Calculated properties

Compound	System	Theory	Remark	Activation barrier from the adsorbed state [eV]	Relative energy of the transition state (zero = separated reactants) [eV]	Reverse barrier from the adsorbed products [eV]	Energetic span δE, max(E$_j$ − E$_i$) with state j after state i, desorption included [eV]
α-cristobalite SiO2(101) with 4.9 single silanols per nm²	reaction O-SbBr2* + H2O → O-SbBr(OH)* + HBr (co-reactant's ligand exchange; following O-H* + SbBr3 → O-SbBr2* + HBr; the grafted Sb is bonded to one O of the surface), 1.63 nm² cell	HSE06-D3(BJ)//r2SCAN+rVV10	r2SCAN+rVV10 missed its lab check on barriers; a barrierless path may exist; a lower path may exist	0.97	0.27	0.02	1.33